- hydroxylated monoclinic ZrO2(-111), with 4.5 bridging OH per nm², surface Zr atom (bonded to 6 O, and to N of the adsorbate; 1.5 Å below the adsorbate-free surface's top heavy atom) beside intact adsorbed SiMe3(NMe2), coverage 0.75 per nm²: r2SCAN+rVV10 (remark: a bond of the surface opens) shortest bond length Zr-O 2.04 Å, longest bond length Zr-O 2.35 Å, bond length Zr-N (to the adsorbate) 2.65 Å